DFT results

ScAl2CNO [R-3m], -1.5% uniaxial strain along [11-20]
functional: mBEEF
theoretical minimum direct energy gap: 0.815 eV

rhombohedral MgLuCu3Ag [R3m]
functional: PET-OMAD-S (machine-learned potential)
incompressibility: 99 GPa